Calculated properties

CsRbMg₂Br₃I₃ (space group P6̄m2) | PET-OMat-S (machine-learned potential) | highest phonon frequency at q = 0 for the cell used in the calculation: 286.2 cm-1
NaCl-type SrS (001) surface, t_film = 8.9 Å | DFT (r2SCAN) | valence band maximum below the vacuum level: 4.68 eV
LaYO₃ (space group Cm), +4.5% biaxial strain in the (101̄0) plane | DFT-PBE | lattice constant a: 6.321 Å | lattice constant b: 3.984 Å | length of lattice vector c: 6.324 Å
Hf₃S₅Se, arsenic atom occupying a sulfur lattice site (site 1 of 2) in a sheet, x_As = 20% | DFT-PBE (remark: doubtful) | total spin moment m_s of the cell: 0.356 μB | highest spin moment of any atom: 0.073 μB